## bismuth(III) sulfide (#166)
PBE0 results
calculated E<sub>gap</sub>: 1.72 eV
observed: Bi2S3 (Pnma): band gap 1.28 eV

## DyCoSi (Pnma)
PBE results
calculated E<sub>gap</sub>: 0.00 eV

## AlP<sub>2</sub>N<sub>3</sub> (#12), -0.5% (001) biaxial strain
vdW-DF-C09 results
calculated E<sub>gap</sub>: 0.00 eV

## PtCoHf<sub>2</sub>Si<sub>4</sub> (#6), +1.5% (001) biaxial strain
PBE results
calculated E<sub>gap</sub>: 0.00 eV

## Ge<sub>3</sub>Sn (#186)
HSEsol results
remark: doubtful: the step to a band edge, which was taken from another method's bands, may not hold here
calculated E<sub>gap</sub>: 0.00 eV

## InBGaAl<sub>2</sub>As<sub>5</sub> (#160), using the InBGaAl<sub>2</sub>P<sub>5</sub> cell parameters
HSEsol results
calculated E<sub>gap</sub>: 0.20 eV

## Mg<sub>4</sub>NSbBr<sub>2</sub> (#119)
LDA results
remark: doubtful: the gap is so narrow that the bands may be crossed or inverted
calculated E<sub>gap</sub>: 0.09 eV

## CdPbSeTe (#160), -0.8% axial strain in the [0001] direction
PBEsol0 results
calculated E<sub>gap</sub>: 1.09 eV